Calculated properties

r2SCAN predicts that Cu2InBSe4 (I-4) has a magnetic moment of 0.00 μB per atom.